First-principles data

When Ag28O9 (P-42m) (wavelength: 555, thickness: 200) is calculated with r2SCAN, from the optical spectrum, the free-carrier plasma frequency ω_p is 2.35 eV.